DFT results

At the PBEsol level, the (010) surface of FeB4 in Pnnm (7.9 Å film) (remark: doubtful) shows a mean distance to the nearest neighbour of 1.737 Å, a distance between the film's outermost nuclei of 7.302 Å and a shortest distance between two atoms of 1.626 Å.
According to PBE, a neutral niobium antisite on the germanium site in trigonal NbGe₂ in P3₂12, no. 153 (27-atom cell) (remark: doubtful: the average over energy may be far from the value at the Fermi level itself, and can even change the other way) has a density of states within about 0.4 eV of the Fermi level of 0.405 states/eV per atom.
According to PBEsol, a (1 0 0) slab of tetragonal YInN₂ in P4/nmm, no. 129 (5.2 Å film) (remark: doubtful: it includes the strain energy of another functional's geometry) has a surface energy of 2.19 J/m2.
According to LDA, InGaZnO4 in R3m has a volume of 11.3 Å³/atom.